First-principles data

Calculations on the (111) surface of HfPd (space group Pm-3m) (ending in half a plane of Hf over Pd) with r²SCAN yield a perpendicular relaxation of the outermost hafnium atoms away from the slab's central plane of -0.23 Å.

With r2SCAN with HSE06 band edges, we obtain for H_i in LaZnSbO (space group No. 129) (in the growth that favours it most) a midgap formation energy of 1.75 eV.

Calculations on S vacancy in tetradymite (Bi2Te2S) (space group R-3m) (in the growth that favours it most) with r2SCAN+rVV10 with HSE06 band edges (remark: further charges may be stable) yield a midgap formation energy of 0.88 eV.

Calculations on Ru and Sr on each other's sites in SrRuO3 (space group C2221) (charge: 0) with r²SCAN (remark: ends as another defect, in which an exchanged atom lies far from the site that it was given) yield a formation energy of a pair of neighbouring anti-site defects of 4.51 eV.

With r2SCAN with HSE06 band edges, we obtain for P_S in arsenopyrite-type FeSbS a spectral width of the emission at room temperature (e⁻ capture, initial q = 0) of 0.26 eV.

With r2SCAN with HSE06 band edges, we obtain for Cr_Zn in Cd4ZnS5 (cadmium zinc sulfide) (space group No. 160) (remark: further charges may be stable) an unpaired-electron count n_unp at a net charge of +2 of 2, an unpaired-electron count n_unp at a net charge of +1 of 3 and an unpaired-electron count n_unp at a net charge of 0 of 4.

Calculations on interstitial V in LaV3O9 (space group P21/m) with HSE06 yield a trap level Et − Ev (0/+) of 2.97 eV and a trap depth Ec − Et (0/+) of 1.23 eV.

Calculations on Ba7In2Se6F8(001) (space group No. 12) (terminated by half a layer of BaF2, with Ba beneath, from the bulk band edges) with HSE06 yield a VBM depth below vacuum of 4.7 eV.

Calculations on the (100) surface of SrCaZnIn (space group F-43m) (ending in half a plane of SrCa over ZnIn) with r²SCAN yield an averaged surface energy E_surf of 0.84 J/m² and an average isotropic surface stress (positive = tensile) of 1.1 N/m.

With r2SCAN with HSE06 band edges, we obtain for N_O in YBiO3 (yttrium bismuth oxide) (space group No. 62) (site 8d at 0.18 0.57 0.66, in the growth that favours it most) a formation energy in the +3 charge state with the Fermi level at the valence band maximum of 2.10 eV, a formation energy in the +2 charge state with the Fermi level at the valence band maximum of 2.44 eV, a formation energy in the 0 charge state with the Fermi level at the valence band maximum of 3.82 eV and a formation energy in the -1 charge state with the Fermi level at the valence band maximum of 4.62 eV.

With r2SCAN+rVV10, we obtain for KNdGeS4(10-1) (space group No. 4) (Nd-terminated, with S beneath, from the bulk band edges) (remark: 4f levels left out) an electron affinity χ of 2.7 eV.

Calculations on the (101) surface of anti-Ruddlesden-Popper Ba4Sb2O (space group I4/mmm) (ending in half a plane of BaO over Ba, from the bulk band edges) with r2SCAN+rVV10 yield an electron affinity χ of 1.5 eV.

With r2SCAN+rVV10, we obtain for neutral V_Sn in alpha-tin monoselenide (space group No. 62) (Sn-rich) a formation energy without structural relaxation of 2.25 eV and a Δμ_tot of 0.0 μB.

With r2SCAN with HSE06 band edges, we obtain for Ti vacancy in Ag2Ti4O9 (space group C2/m) (site 4i at 0.3 0 0.61, in equilibrium with the phases into which the crystal would decompose) (remark: further charges may be stable) a midgap formation energy of -0.56 eV.

Calculations on vacancy-mediated Al self-diffusion in monoclinic aluminium niobate (ion charge: 3, path: the easiest) with HSE06 on a learned potential's paths yield a migration energy barrier of 1.81 eV.

Calculations on a (0001) slab of NaPt3B (sodium platinum boride) (space group No. 191) (terminated by half a layer of Na, with 3 Pt beneath) with r²SCAN yield a vacuum work function of 4.0 eV.

Calculations on Sn on As's site in BaGe2As2 (space group P42mc) with HSE06 yield a trap level Et − Ev (-/0) of 0.36 eV and a trap depth Ec − Et (-/0) of 0.34 eV.

Calculations on neutral V_Ca in Ca2Ir2B (calcium iridium boride) (space group No. 71) (Ca-rich) with r²SCAN yield a formation enthalpy of 1.7 eV.

With r²SCAN, we obtain for intermetallic Ca2NiRhSn4(010) (space group No. 38) (Ca2NiRhSn4-terminated, with Ca2NiRhSn4 beneath) a vacuum work function of 4.0 eV.

With r²SCAN, we obtain for a (111) slab of LiBa2Cu3O6 (lithium barium copper oxide) (space group No. 69) (terminated by half a layer of Cu, with O beneath) a filled surface-state level above Ev of 0.35 eV and an isotropic surface stress f (tensile positive) of -0.2 N/m.

Calculations on dilute B_N in TaMoN (tantalum molybdenum nitride) (space group No. 129) with r²SCAN yield a solution enthalpy at the solid solubility limit of 0.89 eV and a volume change of 3.3 Å³ per solute atom.

Calculations on V_S in hexagonal gallium sesquisulfide (site 6a at 0.0 0.35 0.87) with DD-RSH-CAM (remark: further charges may be stable) yield a trap level Et − Ev (0/2+) of 1.39 eV and a trap depth Ec − Et (0/2+) of 2.11 eV.

With HSE06, we obtain for sillimanite-type lithium zinc fluorosulfate(101) (terminated by O (out of SOF), with 2 O, ZnO, S2O (out of S2O2) and ZnO beneath, from the bulk band edges) an electron affinity χ of 3.0 eV.

Calculations on V_O in lithium ditungstate (space group No. 2) (site 2i at 0.08 0.71 0.87) with HSE06 yield a trap level Et − Ev (+/2+) of 3.21 eV, a trap depth Ec − Et (+/2+) of 1.90 eV, a trap level Et − Ev (0/+) of 4.48 eV and a trap depth Ec − Et (0/+) of 0.63 eV.